Simulation summary

With r2SCAN with half a core hole, we obtain for an O atom (of a hydroxyl; neighbours Zn at 2.13 Å (which has 5 O), In at 2.21 Å (5 O), In at 2.49 Å (6 O); H at 0.970 Å; 0.97 Å from the defect) at interstitial H (charge +1; as a hydroxyl; nearest metals Zn at 2.4 Å, Zn at 2.5 Å, In at 2.6 Å, In at 2.8 Å and Ga at 3.3 Å) in amorphous InGaZnO4 (cooled at 3 K/ps) (1 eV broadening, energy scale calibrated to ZnO's measured peak) (remark: not checked against measurements; a learned potential made the glass) an O K-edge absorption intensity at the top of peak 1 of 2 (as a cross section) of 1.26 Mb and a maximum cross-section σ_max of O K-edge absorption peak 2 of 2 of 1.04 Mb.